Calculated properties

We ran DFT-PBEsol on Cu5Ta (Cmmm) and found that its atomic volume is 12.6 Å^3/atom. We ran LAK on HgNi2Sc3 (P4/mmm) and found that its electronic DOS in a window of about ±0.2 eV centered on the Fermi energy is 0.667 states/eV per atom.